Simulation summary

Ca2MgTl4Al2 (C2/m) by WC → volume per atom 24.7 A^3/atom
Nb2CuC MAX phase by DFT (r2SCAN) → volume per atom 14.0 A^3/atom
Zr3TiNb2Sn2Pb (Amm2) by DFT (PBEsol) → volume per atom 20.8 A^3/atom
Nb4SbSe8 (F-43m) by DFT (PBEsol) → volume per atom 22.7 A^3/atom
FrMnBr3 (P6_3/mmc) by DFT (PBEsol) (remark: not the ground state) → volume per atom 32.3 A^3/atom
Zn4STe2Se (Pm) by Stillinger-Weber (force field) → volume per atom 24.9 A^3/atom
InAl2As2Sb (Cm) by PET-OMAD-S (machine-learned potential) → volume per atom 26.5 A^3/atom
Hf6In2N (P-3m1) by PET-OMAD-S (machine-learned potential) → volume per atom 19.0 A^3/atom
GaMoO4F (P4/nmm) by PET-MAD-S 1.6 (machine-learned potential) → volume per atom 13.1 A^3/atom
SrInN (P4/nmm) by DFT (r2SCAN) → volume per atom 20.9 A^3/atom
NbSe2I2 (C2/m) by rev-vdW-DF2 → volume per atom 30.2 A^3/atom
Cs5CuSb2 (R-3m) by hybrid DFT (HSE06) → volume per atom 45.5 A^3/atom
CsK2HSe2O8 (Cm) by MACE-MPA-0 (machine-learned potential) → volume per atom 18.4 A^3/atom
NaBeP (P4/nmm) by DFT (r2SCAN) → volume per atom 15.7 A^3/atom
CuAg3TiTe4 (I222) by hybrid DFT (HSE06) → volume per atom 28.3 A^3/atom
RhTeS2 (R-3m) by r2SCAN+SOC → volume per atom 21.2 A^3/atom
CuIrS2 (R-3m) by DFT (PBEsol) → volume per atom 18.1 A^3/atom
Ba2SnBi2 (C2/m) by GAM → volume per atom 43.7 A^3/atom
Sr4Hf3TiO11 (Pm) by DFT (r2SCAN) → volume per atom 14.1 A^3/atom
Ta2Te8ICl (P1) by rev-vdW-DF2 → volume per atom 30.8 A^3/atom
Au3TaSe2S2 (Cmm2) by hybrid DFT (HSE06) → volume per atom 27.4 A^3/atom
TiAlBr6 (R-3) by MACE-MPA-0 (machine-learned potential) → volume per atom 27.2 A^3/atom
Pb2SeTe (C2/m) by DFT (PBEsol) → volume per atom 30.9 A^3/atom
CoNiAs (F-43m) by r2SCAN+rVV10 → volume per atom 12.8 A^3/atom